Q: What does HSE give for K substituting for In (KIn) in zinc-blende indium(III) arsenide?
A: The d_min(K–As), q = 0 is 2.99 angstrom and the displacement of K from the lattice site in charge state 0 is 1.44 angstrom.

Q: What does r²SCAN give for K in an interstitial position (Kᵢ) in CuAu-ordered Ga₀.₅Al₀.₅As (P4̄m2) (an ordered alloy) (remark: this charge state isn't settled)?
A: The d_min(K–As), q = -1 is 2.85 angstrom.